First-principles data

ScPdP in Pnma by DFT-r2SCAN (remark: metallic, and in good metals electrons carry most of the heat) → bulk modulus divided by modulus of rigidity 1.95, longitudinal sound velocity v_L 6.20 km s⁻¹, sound velocity v_T (shear mode) 3.42 km s⁻¹, average elastic wave velocity v_m 3.81 km s⁻¹, T_Debye 453 K, κ_L,min 1.2 W/(m K)
Ir2In5 in C2/c by DFT-r2SCAN (remark: metallic, and in good metals electrons carry most of the heat) → bulk modulus divided by modulus of rigidity 2.64, longitudinal sound velocity v_L 3.77 km s⁻¹, sound velocity v_T (shear mode) 1.89 km s⁻¹, average elastic wave velocity v_m 2.12 km s⁻¹, T_Debye 230 K, κ_L,min 0.56 W/(m K)
HfTiO4 in Cmmm by DFT-r2SCAN → bulk modulus divided by modulus of rigidity 2.03, longitudinal sound velocity v_L 7.40 km s⁻¹, sound velocity v_T (shear mode) 4.04 km s⁻¹, average elastic wave velocity v_m 4.50 km s⁻¹, T_Debye 594 K, κ_L,min 1.7 W/(m K)
La4PdAu3 in Pmm2 by DFT-r2SCAN (remark: metallic, and in good metals electrons carry most of the heat) → bulk modulus divided by modulus of rigidity 4.41, longitudinal sound velocity v_L 3.09 km s⁻¹, sound velocity v_T (shear mode) 1.29 km s⁻¹, average elastic wave velocity v_m 1.46 km s⁻¹, T_Debye 144 K, κ_L,min 0.35 W/(m K)
Sr3Al3N5 in P-1 by DFT-r2SCAN → bulk modulus divided by modulus of rigidity 1.97, longitudinal sound velocity v_L 6.67 km s⁻¹, sound velocity v_T (shear mode) 3.67 km s⁻¹, average elastic wave velocity v_m 4.09 km s⁻¹, T_Debye 498 K, κ_L,min 1.3 W/(m K)
LaBi3V4O16 in C222 by DFT-r2SCAN → bulk modulus divided by modulus of rigidity 3.34, longitudinal sound velocity v_L 5.39 km s⁻¹, sound velocity v_T (shear mode) 2.49 km s⁻¹, average elastic wave velocity v_m 2.81 km s⁻¹, T_Debye 343 K, κ_L,min 0.97 W/(m K)
La2RuZn2 in C2/m by DFT-r2SCAN (remark: metallic, and in good metals electrons carry most of the heat) → bulk modulus divided by modulus of rigidity 4.57, longitudinal sound velocity v_L 3.22 km s⁻¹, sound velocity v_T (shear mode) 1.33 km s⁻¹, average elastic wave velocity v_m 1.50 km s⁻¹, T_Debye 154 K, κ_L,min 0.39 W/(m K)
Hf2Ag3 in P4/nmm by DFT-r2SCAN (remark: metallic, and in good metals electrons carry most of the heat) → bulk modulus divided by modulus of rigidity 2.51, longitudinal sound velocity v_L 4.07 km s⁻¹, sound velocity v_T (shear mode) 2.08 km s⁻¹, average elastic wave velocity v_m 2.33 km s⁻¹, T_Debye 261 K, κ_L,min 0.65 W/(m K)
Y6BiAs2Se3 in C2/m by r²SCAN+rVV10 (remark: metallic, and in good metals electrons carry most of the heat) → bulk modulus divided by modulus of rigidity 1.59, longitudinal sound velocity v_L 4.81 km s⁻¹, sound velocity v_T (shear mode) 2.81 km s⁻¹, average elastic wave velocity v_m 3.12 km s⁻¹, T_Debye 317 K, κ_L,min 0.68 W/(m K)
PdAu6Al in Amm2 by DFT-r2SCAN (remark: metallic, and in good metals electrons carry most of the heat) → bulk modulus divided by modulus of rigidity 7.14, longitudinal sound velocity v_L 3.33 km s⁻¹, sound velocity v_T (shear mode) 1.14 km s⁻¹, average elastic wave velocity v_m 1.30 km s⁻¹, T_Debye 151 K, κ_L,min 0.48 W/(m K)
kyawthuite (BiSbO4) in C2/c by DFT-r2SCAN → bulk modulus divided by modulus of rigidity 1.92, longitudinal sound velocity v_L 5.07 km s⁻¹, sound velocity v_T (shear mode) 2.81 km s⁻¹, average elastic wave velocity v_m 3.13 km s⁻¹, T_Debye 392 K, κ_L,min 1.1 W/(m K)
Ti6CuP2 in P-62m by DFT-r2SCAN (remark: metallic, and in good metals electrons carry most of the heat) → bulk modulus divided by modulus of rigidity 1.65, longitudinal sound velocity v_L 7.42 km s⁻¹, sound velocity v_T (shear mode) 4.30 km s⁻¹, average elastic wave velocity v_m 4.77 km s⁻¹, T_Debye 576 K, κ_L,min 1.5 W/(m K)
Ca5N2S2 in C2/m by DFT-r2SCAN → bulk modulus divided by modulus of rigidity 1.87, longitudinal sound velocity v_L 6.55 km s⁻¹, sound velocity v_T (shear mode) 3.66 km s⁻¹, average elastic wave velocity v_m 4.07 km s⁻¹, T_Debye 442 K, κ_L,min 1.0 W/(m K)
Tl2SeBr6 in I4/m by r²SCAN+rVV10 → bulk modulus divided by modulus of rigidity 3.27, longitudinal sound velocity v_L 2.31 km s⁻¹, sound velocity v_T (shear mode) 1.08 km s⁻¹, average elastic wave velocity v_m 1.21 km s⁻¹, T_Debye 116 K, κ_L,min 0.26 W/(m K)
Y3CrAl3Sn2 in P-62m by DFT-r2SCAN (remark: metallic, and in good metals electrons carry most of the heat) → bulk modulus divided by modulus of rigidity 1.39, longitudinal sound velocity v_L 5.32 km s⁻¹, sound velocity v_T (shear mode) 3.22 km s⁻¹, average elastic wave velocity v_m 3.56 km s⁻¹, T_Debye 377 K, κ_L,min 0.83 W/(m K)
La2Ru3Zn in R-3m by DFT-r2SCAN (remark: metallic, and in good metals electrons carry most of the heat) → bulk modulus divided by modulus of rigidity 6.02, longitudinal sound velocity v_L 3.98 km s⁻¹, sound velocity v_T (shear mode) 1.47 km s⁻¹, average elastic wave velocity v_m 1.67 km s⁻¹, T_Debye 186 K, κ_L,min 0.54 W/(m K)
ScHfPt4Si2 in Amm2 by DFT-r2SCAN (remark: metallic, and in good metals electrons carry most of the heat) → bulk modulus divided by modulus of rigidity 2.37, longitudinal sound velocity v_L 4.82 km s⁻¹, sound velocity v_T (shear mode) 2.51 km s⁻¹, average elastic wave velocity v_m 2.80 km s⁻¹, T_Debye 332 K, κ_L,min 0.87 W/(m K)
Pb3Sb2Te2S4 in R-3m by r²SCAN+rVV10 → bulk modulus divided by modulus of rigidity 1.62, longitudinal sound velocity v_L 3.30 km s⁻¹, sound velocity v_T (shear mode) 1.92 km s⁻¹, average elastic wave velocity v_m 2.13 km s⁻¹, T_Debye 209 K, κ_L,min 0.43 W/(m K)
Mg2SiS4 in I-42m by DFT-r2SCAN → bulk modulus divided by modulus of rigidity 2.43, longitudinal sound velocity v_L 5.41 km s⁻¹, sound velocity v_T (shear mode) 2.79 km s⁻¹, average elastic wave velocity v_m 3.12 km s⁻¹, T_Debye 325 K, κ_L,min 0.75 W/(m K)
BaPdAuIn in R3m by DFT-r2SCAN (remark: metallic, and in good metals electrons carry most of the heat) → bulk modulus divided by modulus of rigidity 2.51, longitudinal sound velocity v_L 3.09 km s⁻¹, sound velocity v_T (shear mode) 1.58 km s⁻¹, average elastic wave velocity v_m 1.77 km s⁻¹, T_Debye 176 K, κ_L,min 0.39 W/(m K)
C16H14Cl2N2O2 in P-1 by r²SCAN+rVV10 → bulk modulus divided by modulus of rigidity 2.38, longitudinal sound velocity v_L 3.75 km s⁻¹, sound velocity v_T (shear mode) 1.94 km s⁻¹, average elastic wave velocity v_m 2.18 km s⁻¹, T_Debye 305 K, κ_L,min 0.94 W/(m K)
Be4TeO7 in F-43m by DFT-r2SCAN → bulk modulus divided by modulus of rigidity 1.64, longitudinal sound velocity v_L 9.31 km s⁻¹, sound velocity v_T (shear mode) 5.40 km s⁻¹, average elastic wave velocity v_m 5.99 km s⁻¹, T_Debye 855 K, κ_L,min 2.6 W/(m K)
SrCu6Al in Immm by DFT-r2SCAN (remark: metallic, and in good metals electrons carry most of the heat) → bulk modulus divided by modulus of rigidity 2.54, longitudinal sound velocity v_L 4.12 km s⁻¹, sound velocity v_T (shear mode) 2.09 km s⁻¹, average elastic wave velocity v_m 2.34 km s⁻¹, T_Debye 275 K, κ_L,min 0.72 W/(m K)
Ca2La4Bi3N2 in I4/mmm by r²SCAN+rVV10 (remark: metallic, and in good metals electrons carry most of the heat) → bulk modulus divided by modulus of rigidity 1.96, longitudinal sound velocity v_L 3.81 km s⁻¹, sound velocity v_T (shear mode) 2.10 km s⁻¹, average elastic wave velocity v_m 2.34 km s⁻¹, T_Debye 227 K, κ_L,min 0.47 W/(m K)
Fe3Ir in Immm by DFT-r2SCAN (remark: metallic, and in good metals electrons carry most of the heat) → bulk modulus divided by modulus of rigidity 2.12, longitudinal sound velocity v_L 5.43 km s⁻¹, sound velocity v_T (shear mode) 2.92 km s⁻¹, average elastic wave velocity v_m 3.26 km s⁻¹, T_Debye 416 K, κ_L,min 1.2 W/(m K)
hexagonal Li3Sb in P6_3/mmc by DFT-r2SCAN → bulk modulus divided by modulus of rigidity 1.15, longitudinal sound velocity v_L 4.62 km s⁻¹, sound velocity v_T (shear mode) 2.93 km s⁻¹, average elastic wave velocity v_m 3.22 km s⁻¹, T_Debye 355 K, κ_L,min 0.80 W/(m K)
MnNiAl2 in P4/mmm by DFT-r2SCAN (remark: metallic, and in good metals electrons carry most of the heat) → bulk modulus divided by modulus of rigidity 1.89, longitudinal sound velocity v_L 6.27 km s⁻¹, sound velocity v_T (shear mode) 3.49 km s⁻¹, average elastic wave velocity v_m 3.89 km s⁻¹, T_Debye 496 K, κ_L,min 1.4 W/(m K)
Ba3IrAu in P21/m by DFT-r2SCAN (remark: metallic, and in good metals electrons carry most of the heat) → bulk modulus divided by modulus of rigidity 2.68, longitudinal sound velocity v_L 2.19 km s⁻¹, sound velocity v_T (shear mode) 1.09 km s⁻¹, average elastic wave velocity v_m 1.22 km s⁻¹, T_Debye 110 K, κ_L,min 0.22 W/(m K)
Sc4Pd5Al in P4/mmm by DFT-r2SCAN (remark: metallic, and in good metals electrons carry most of the heat) → bulk modulus divided by modulus of rigidity 3.07, longitudinal sound velocity v_L 5.06 km s⁻¹, sound velocity v_T (shear mode) 2.41 km s⁻¹, average elastic wave velocity v_m 2.71 km s⁻¹, T_Debye 313 K, κ_L,min 0.83 W/(m K)
HfFeRhSn in F-43m by DFT-r2SCAN (remark: metallic, and in good metals electrons carry most of the heat) → bulk modulus divided by modulus of rigidity 2.24, longitudinal sound velocity v_L 4.77 km s⁻¹, sound velocity v_T (shear mode) 2.53 km s⁻¹, average elastic wave velocity v_m 2.82 km s⁻¹, T_Debye 332 K, κ_L,min 0.85 W/(m K)
Ru3PdGa4 in Pmmm by DFT-r2SCAN (remark: metallic, and in good metals electrons carry most of the heat) → bulk modulus divided by modulus of rigidity 2.14, longitudinal sound velocity v_L 5.70 km s⁻¹, sound velocity v_T (shear mode) 3.06 km s⁻¹, average elastic wave velocity v_m 3.42 km s⁻¹, T_Debye 426 K, κ_L,min 1.2 W/(m K)
WMoCo6 in P-6m2 by DFT-r2SCAN (remark: metallic, and in good metals electrons carry most of the heat) → bulk modulus divided by modulus of rigidity 1.90, longitudinal sound velocity v_L 6.02 km s⁻¹, sound velocity v_T (shear mode) 3.34 km s⁻¹, average elastic wave velocity v_m 3.72 km s⁻¹, T_Debye 491 K, κ_L,min 1.4 W/(m K)